compound & symmetry & system & method & remark & result \\
\hline
monoclinic PtZrSe2Te2 & #8 & - & r²SCAN+D3(BJ) & - & electronic DOS in a window of about ±0.2 eV centered on the Fermi energy 0.170 states/eV per atom \\
tetragonal Cu4As & #87 & (110) facet, film thickness 12.3 Å & BEEF-vdW & - & electronic DOS in a window of about ±0.2 eV centered on the Fermi energy 0.259 states/eV per atom \\
orthorhombic Pd4PtMg & #65 & (100) facet, film thickness 3.9 Å & PBEsol & - & electronic DOS in a window of about ±0.2 eV centered on the Fermi energy 1.275 states/eV per atom \\
tetragonal Pt2TaMg & #123 & - & LDA & - & electronic DOS in a window of about ±0.2 eV centered on the Fermi energy 0.377 states/eV per atom; Fermi velocity averaged over the Fermi surface 6.301 10⁵ m/s \\
Sc2Au4ZnGa & R-3m & - & PBEsol & - & electronic DOS in a window of about ±0.2 eV centered on the Fermi energy 0.462 states/eV per atom; modulus of rigidity (Hill average) 17.75 GPa; isotropic Young's modulus in the Voigt–Reuss–Hill (VRH) scheme 50.85 GPa; C11 161.1 GPa; C12 114.0 GPa; C13 102.7 GPa \\
monoclinic Mo2V7 & #12 & (001) facet, film thickness 8.5 Å & r2SCAN & - & electronic DOS in a window of about ±0.2 eV centered on the Fermi energy 1.362 states/eV per atom \\
tetragonal Hf3Ge2 & #127 & - & optB88-vdW & - & electronic DOS in a window of about ±0.2 eV centered on the Fermi energy 0.684 states/eV per atom \\
monoclinic Al7Ga5 & #12 & (100) facet, film thickness 13.1 Å & r2SCAN & doubtful & electronic DOS in a window of about ±0.2 eV centered on the Fermi energy 0.342 states/eV per atom \\
orthorhombic gadolinium monosilicide & #62 & - & HISS & - & electronic DOS in a window of about ±0.2 eV centered on the Fermi energy 0.496 states/eV per atom; spin polarisation near the Fermi level -26.36 %; maximum site-projected spin moment 7.233 μB \\
Ti2CoCu & P4mm & (110) surface, 6.4 Å film & PBEsol & - & electronic DOS in a window of about ±0.2 eV centered on the Fermi energy 1.089 states/eV per atom; maximum site-projected spin moment 0.000 μB \\
tetragonal Nb3Ge2 & #127 & (100) facet, film thickness 10.2 Å & optB88-vdW & - & electronic DOS in a window of about ±0.2 eV centered on the Fermi energy 0.710 states/eV per atom \\
rhombohedral GaZnPdCa & #160 & - & HSE06 & - & electronic DOS in a window of about ±0.2 eV centered on the Fermi energy 0.393 states/eV per atom; Fermi velocity averaged over the Fermi surface 7.341 10⁵ m/s \\
tetragonal Pt8Mg & #139 & (110) facet, film thickness 17.6 Å & rev-vdW-DF2 & - & electronic DOS in a window of about ±0.2 eV centered on the Fermi energy 1.077 states/eV per atom \\
tetragonal Al3PdSr & #107 & (100) facet, film thickness 10.8 Å & mBEEF & doubtful & electronic DOS in a window of about ±0.2 eV centered on the Fermi energy 0.529 states/eV per atom \\
tetragonal PdTa & #123 & (110) facet, film thickness 5.9 Å & HSE06 & - & electronic DOS in a window of about ±0.2 eV centered on the Fermi energy 0.603 states/eV per atom \\
MoRu2Ni2 & I4mm & (110) surface, 3.7 Å film & r2SCAN & - & electronic DOS in a window of about ±0.2 eV centered on the Fermi energy 1.354 states/eV per atom \\
cubic AlZnRhIr & #216 & (110) facet, film thickness 4.2 Å & OFR2 & - & electronic DOS in a window of about ±0.2 eV centered on the Fermi energy 0.857 states/eV per atom \\
tetragonal TaHfSi & #139 & (001) facet, film thickness 21.7 Å & r2SCAN & - & electronic DOS in a window of about ±0.2 eV centered on the Fermi energy 0.500 states/eV per atom \\
La2Au4Ag3 & Fmmm & (001) surface, 14.5 Å film & PBEsol & doubtful & electronic DOS in a window of about ±0.2 eV centered on the Fermi energy 0.521 states/eV per atom \\
SnTa4C2P & - & thin (11-20)-oriented layer, film thickness ~8 Å, plane indexed on the ordered lattice, Si replacing the outermost Sn atoms & HSE06 & - & electronic DOS in a window of about ±0.2 eV centered on the Fermi energy 0.395 states/eV per atom \\
zirconium monosulfide & - & thin (100)-oriented layer, approximately 9 Å thick, with O on the outermost S sites & HSE06 & - & electronic DOS in a window of about ±0.2 eV centered on the Fermi energy 0.440 states/eV per atom \\
Ba2CuZn & Amm2 & - & r2SCAN & - & electronic DOS in a window of about ±0.2 eV centered on the Fermi energy 0.814 states/eV per atom; Fermi velocity averaged over the Fermi surface 3.430 10⁵ m/s \\
orthorhombic ZnPtSr2 & #38 & (010) facet, film thickness 4.4 Å & r2SCAN & doubtful & electronic DOS in a window of about ±0.2 eV centered on the Fermi energy 0.481 states/eV per atom \\
α-dicobalt silicide & - & (110) facet, film thickness 8.8 Å & LDA & - & electronic DOS in a window of about ±0.2 eV centered on the Fermi energy 1.180 states/eV per atom; spin polarisation near the Fermi level -35.65 %; maximum site-projected spin moment 0.974 μB \\